La-doped polar orthorhombic ZrO<sub>2</sub> (Pca2₁) with La on 12.5% of cation sites and charge-compensating vacancies on 3.12% of O sites, (001) film at +2% biaxial strain, one quasi-random Zr28La4O62 cell
functional: r2SCAN+rVV10
remark: the polar phase is strongly distorted
average transverse effective charge Z*<sub>T</sub> of La: 4.24 e
average transverse effective charge Z*<sub>T</sub> of Zr: 5.33 e
average transverse effective charge Z*<sub>T</sub> of O: -2.68 e

HfO<sub>2</sub> in the monoclinic P21/c phase, La substituting on 3.12% of cation sites and F on 1.56% of anion sites, stress-free, one quasi-random Hf31LaO63F cell
functional: r2SCAN+rVV10
average transverse effective charge Z*<sub>T</sub> of La: 4.30 e
average transverse effective charge Z*<sub>T</sub> of Hf: 5.13 e
average transverse effective charge Z*<sub>T</sub> of O: -2.57 e
average transverse effective charge Z*<sub>T</sub> of F: -1.56 e

t-phase Hf<sub>0.5</sub>Zr<sub>0.5</sub>O<sub>2</sub> (P42/nmc) with 6.25% La (cation-site basis) and 1.56% compensating O vacancies (O-site basis), clamped to the polar phase's (001) plane at -2% biaxial strain, in its own lowest orientation, one quasi-random Hf15Zr15La2O63 cell
functional: r2SCAN+rVV10
average transverse effective charge Z*<sub>T</sub> of La: 4.30 e
average transverse effective charge Z*<sub>T</sub> of Hf: 5.29 e
average transverse effective charge Z*<sub>T</sub> of Zr: 5.41 e
average transverse effective charge Z*<sub>T</sub> of O: -2.68 e

La-doped monoclinic ZrO<sub>2</sub> (P21/c) with La on 6.25% of cation sites and charge-compensating vacancies on 1.56% of O sites, stress-free, one quasi-random Zr30La2O63 cell
functional: r2SCAN+rVV10
average transverse effective charge Z*<sub>T</sub> of La: 4.34 e
average transverse effective charge Z*<sub>T</sub> of Zr: 5.28 e
average transverse effective charge Z*<sub>T</sub> of O: -2.65 e

polar orthorhombic (Pca2_1) Hf<sub>0.5</sub>Zr<sub>0.5</sub>O<sub>2</sub>, La on 3.12% of cation sites, Al on 3.12% of cation sites, compensating O vacancies on 1.56% of O sites, stress-free, one quasi-random Hf15Zr15LaAlO63 cell
functional: r2SCAN+rVV10
average transverse effective charge Z*<sub>T</sub> of La: 4.24 e
average transverse effective charge Z*<sub>T</sub> of Hf: 5.21 e
average transverse effective charge Z*<sub>T</sub> of Zr: 5.31 e
average transverse effective charge Z*<sub>T</sub> of Al: 3.38 e
average transverse effective charge Z*<sub>T</sub> of O: -2.63 e

La,H-codoped t-ZrO<sub>2</sub> (P42/nmc) with 6.25% La on the cation sublattice and 3.12% H on the anion sublattice, stress-free, one quasi-random Zr30La2O62H2 cell
functional: r2SCAN+rVV10
average transverse effective charge Z*<sub>T</sub> of La: 4.19 e
average transverse effective charge Z*<sub>T</sub> of Zr: 5.42 e
average transverse effective charge Z*<sub>T</sub> of O: -2.73 e
average transverse effective charge Z*<sub>T</sub> of H: -0.98 e

La-doped monoclinic ZrO<sub>2</sub> (P21/c) with La on 6.25% of cation sites and charge-compensating vacancies on 1.56% of O sites, clamped to the polar phase's (001) plane at 0% biaxial strain, in its own lowest orientation, one quasi-random Zr30La2O63 cell
functional: r2SCAN+rVV10
average transverse effective charge Z*<sub>T</sub> of La: 4.34 e
average transverse effective charge Z*<sub>T</sub> of Zr: 5.28 e
average transverse effective charge Z*<sub>T</sub> of O: -2.65 e

polar orthorhombic (Pca21) Hf<sub>0.5</sub>Zr<sub>0.5</sub>O<sub>2</sub> with La on 6.25% of the cation sites and P on 6.25% of the cation sites, stress-free, one quasi-random Hf14Zr14La2P2O64 cell
functional: r2SCAN+rVV10
remark: the polar phase is strongly distorted; a more distorted form of the stress-free polar phase is lower
average transverse effective charge Z*<sub>T</sub> of La: 4.30 e
average transverse effective charge Z*<sub>T</sub> of Hf: 5.20 e
average transverse effective charge Z*<sub>T</sub> of Zr: 5.31 e
average transverse effective charge Z*<sub>T</sub> of P: 4.25 e
average transverse effective charge Z*<sub>T</sub> of O: -2.57 e

La-doped monoclinic ZrO<sub>2</sub> (P21/c) with La on 18.8% of cation sites and charge-compensating vacancies on 4.69% of O sites, stress-free, one quasi-random Zr26La6O61 cell
functional: r2SCAN+rVV10
average transverse effective charge Z*<sub>T</sub> of La: 4.31 e
average transverse effective charge Z*<sub>T</sub> of Zr: 5.18 e
average transverse effective charge Z*<sub>T</sub> of O: -2.63 e

polar orthorhombic (Pca2_1) Hf<sub>0.5</sub>Zr<sub>0.5</sub>O<sub>2</sub>, La on 12.5% of cation sites, Ge on 6.25% of cation sites, compensating O vacancies on 3.12% of O sites, stress-free, one quasi-random Hf13Zr13La4Ge2O62 cell
functional: r2SCAN+rVV10
average transverse effective charge Z*<sub>T</sub> of La: 4.30 e
average transverse effective charge Z*<sub>T</sub> of Hf: 5.21 e
average transverse effective charge Z*<sub>T</sub> of Zr: 5.27 e
average transverse effective charge Z*<sub>T</sub> of Ge: 3.88 e
average transverse effective charge Z*<sub>T</sub> of O: -2.60 e

tetragonal (P42/nmc) HfO2 with La on 6.25% of the cation sites, Gd on 6.25% of the cation sites and compensating vacancies on 3.12% of the O sites, stress-free, one quasi-random Hf28La2Gd2O62 cell
functional: r2SCAN+rVV10
remark: the tetragonal cell is distorted, and is tetragonal only on average
average transverse effective charge Z*<sub>T</sub> of La: 4.24 e
average transverse effective charge Z*<sub>T</sub> of Hf: 5.20 e
average transverse effective charge Z*<sub>T</sub> of Gd: 4.03 e
average transverse effective charge Z*<sub>T</sub> of O: -2.62 e

monoclinic (P21/c) Hf<sub>0.5</sub>Zr<sub>0.5</sub>O<sub>2</sub> with La on 3.12% and Y on 3.12% of cation sites and compensating vacancies on 1.56% of O sites, stress-free, one quasi-random Hf15Zr15LaYO63 cell
functional: r2SCAN+rVV10
average transverse effective charge Z*<sub>T</sub> of La: 4.32 e
average transverse effective charge Z*<sub>T</sub> of Hf: 5.17 e
average transverse effective charge Z*<sub>T</sub> of Zr: 5.22 e
average transverse effective charge Z*<sub>T</sub> of Y: 3.96 e
average transverse effective charge Z*<sub>T</sub> of O: -2.60 e

monoclinic (P21/c) HfO2 with La on 6.25% of the cation sites and Mo on 3.12% of the cation sites, stress-free, one quasi-random Hf29La2MoO64 cell
functional: r2SCAN+rVV10
average transverse effective charge Z*<sub>T</sub> of La: 4.32 e
average transverse effective charge Z*<sub>T</sub> of Hf: 5.18 e
average transverse effective charge Z*<sub>T</sub> of Mo: 6.20 e
average transverse effective charge Z*<sub>T</sub> of O: -2.58 e

tetragonal HfO<sub>2</sub>:La,Nb (P42/nmc, 6.25% La and 6.25% Nb relative to all cations), clamped to the polar phase's (001) plane at 0% biaxial strain, in its own lowest orientation, one quasi-random Hf28La2Nb2O64 cell
functional: r2SCAN+rVV10
remark: the tetragonal cell is distorted, and is tetragonal only on average
average transverse effective charge Z*<sub>T</sub> of La: 4.26 e
average transverse effective charge Z*<sub>T</sub> of Hf: 5.28 e
average transverse effective charge Z*<sub>T</sub> of Nb: 6.08 e
average transverse effective charge Z*<sub>T</sub> of O: -2.63 e

monoclinic (P21/c) HfO2 with La on 6.25% of the cation sites and compensating vacancies on 1.56% of the O sites, clamped to the polar phase's (001) plane at -1% biaxial strain, in its own lowest orientation, one quasi-random Hf30La2O63 cell
functional: r2SCAN+rVV10
average transverse effective charge Z*<sub>T</sub> of La: 4.32 e
average transverse effective charge Z*<sub>T</sub> of Hf: 5.12 e
average transverse effective charge Z*<sub>T</sub> of O: -2.58 e

tetragonal (P42/nmc) ZrO2 with La on 12.5% of the cation sites, Ti on 6.25% of the cation sites and compensating vacancies on 3.12% of the O sites, stress-free, one quasi-random Zr26La4Ti2O62 cell
functional: r2SCAN+rVV10
remark: the tetragonal cell is distorted, and is tetragonal only on average
average transverse effective charge Z*<sub>T</sub> of La: 4.23 e
average transverse effective charge Z*<sub>T</sub> of Zr: 5.41 e
average transverse effective charge Z*<sub>T</sub> of Ti: 4.95 e
average transverse effective charge Z*<sub>T</sub> of O: -2.70 e

La-Nb co-doped m-ZrO<sub>2</sub> (P21/c), 6.25 cat% La and 6.25 cat% Nb, clamped to the polar phase's (001) plane at +2% biaxial strain, in its own lowest orientation, one quasi-random Zr28La2Nb2O64 cell
functional: r2SCAN+rVV10
average transverse effective charge Z*<sub>T</sub> of La: 4.34 e
average transverse effective charge Z*<sub>T</sub> of Zr: 5.33 e
average transverse effective charge Z*<sub>T</sub> of Nb: 6.31 e
average transverse effective charge Z*<sub>T</sub> of O: -2.67 e

tetragonal P42/nmc phase of Hf<sub>0.5</sub>Zr<sub>0.5</sub>O<sub>2</sub> with La (12.5% of cation sites) and Ce (6.25% of cation sites), charge-balanced by vacancies on 3.12% of the O sublattice, stress-free, one quasi-random Hf13Zr13La4Ce2O62 cell
functional: r2SCAN+rVV10
remark: the tetragonal cell is distorted, and is tetragonal only on average
average transverse effective charge Z*<sub>T</sub> of La: 4.23 e
average transverse effective charge Z*<sub>T</sub> of Hf: 5.27 e
average transverse effective charge Z*<sub>T</sub> of Zr: 5.39 e
average transverse effective charge Z*<sub>T</sub> of Ce: 5.29 e
average transverse effective charge Z*<sub>T</sub> of O: -2.68 e

monoclinic (P21/c) HfO<sub>2</sub> with La on 12.5% and Ge on 6.25% of cation sites and compensating vacancies on 3.12% of O sites, stress-free, one quasi-random Hf26La4Ge2O62 cell
functional: r2SCAN+rVV10
remark: the monoclinic phase is strongly distorted
average transverse effective charge Z*<sub>T</sub> of La: 4.28 e
average transverse effective charge Z*<sub>T</sub> of Hf: 5.09 e
average transverse effective charge Z*<sub>T</sub> of Ge: 4.23 e
average transverse effective charge Z*<sub>T</sub> of O: -2.55 e

polar orthorhombic (Pca21) ZrO2 with La on 6.25% of the cation sites, Y on 6.25% of the cation sites and compensating vacancies on 3.12% of the O sites, stress-free, one quasi-random Zr28La2Y2O62 cell
functional: r2SCAN+rVV10
remark: the polar phase is strongly distorted
average transverse effective charge Z*<sub>T</sub> of La: 4.30 e
average transverse effective charge Z*<sub>T</sub> of Zr: 5.31 e
average transverse effective charge Z*<sub>T</sub> of Y: 4.00 e
average transverse effective charge Z*<sub>T</sub> of O: -2.67 e

monoclinic (P21/c) ZrO<sub>2</sub> with La on 6.25% and Al on 6.25% of cation sites and compensating vacancies on 3.12% of O sites, stress-free, one quasi-random Zr28La2Al2O62 cell
functional: r2SCAN+rVV10
average transverse effective charge Z*<sub>T</sub> of La: 4.26 e
average transverse effective charge Z*<sub>T</sub> of Zr: 5.23 e
average transverse effective charge Z*<sub>T</sub> of Al: 3.35 e
average transverse effective charge Z*<sub>T</sub> of O: -2.61 e

tetragonal (P42/nmc) HfO2 with La on 12.5% of the cation sites, Ce on 6.25% of the cation sites and compensating vacancies on 3.12% of the O sites, stress-free, one quasi-random Hf26La4Ce2O62 cell
functional: r2SCAN+rVV10
remark: the tetragonal cell is distorted, and is tetragonal only on average; the cell is held, and may deform if free
average transverse effective charge Z*<sub>T</sub> of La: 4.25 e
average transverse effective charge Z*<sub>T</sub> of Hf: 5.23 e
average transverse effective charge Z*<sub>T</sub> of Ce: 5.31 e
average transverse effective charge Z*<sub>T</sub> of O: -2.64 e

Pca2_1 Hf<sub>0.5</sub>Zr<sub>0.5</sub>O<sub>2</sub>:La with 6.25% La on the cation sublattice and 1.56% compensating plus 3.12% uncompensated V_O on the O sublattice, stress-free, one quasi-random Hf15Zr15La2O61 cell
functional: r2SCAN+rVV10
average transverse effective charge Z*<sub>T</sub> of La: 3.98 e
average transverse effective charge Z*<sub>T</sub> of Hf: 5.32 e
average transverse effective charge Z*<sub>T</sub> of Zr: 5.07 e
average transverse effective charge Z*<sub>T</sub> of O: -2.69 e

polar orthorhombic (Pca21) Hf<sub>0.5</sub>Zr<sub>0.5</sub>O<sub>2</sub> with La on 6.25% of the cation sites and Ta on 6.25% of the cation sites, stress-free, one quasi-random Hf14Zr14La2Ta2O64 cell
functional: r2SCAN+rVV10
average transverse effective charge Z*<sub>T</sub> of La: 4.34 e
average transverse effective charge Z*<sub>T</sub> of Hf: 5.26 e
average transverse effective charge Z*<sub>T</sub> of Zr: 5.35 e
average transverse effective charge Z*<sub>T</sub> of Ta: 6.24 e
average transverse effective charge Z*<sub>T</sub> of O: -2.65 e